According to r2SCAN + T-matrix and Boltzmann transport, La on Si's site in 4H-SiC (P63mc) (4H polytype, quasi-cubic (k) Si site, charge -1, no free-carrier scattering, 1e20 defects/cm³) (remark: this method missed its lab check on dopants that give free carriers; the defect's scattering is probably a little low) has a lattice thermal conductivity at 300 K (perpendicular to c) of 134 W/(m K) and a lattice thermal conductivity at 300 K (along c) of 118 W/(m K).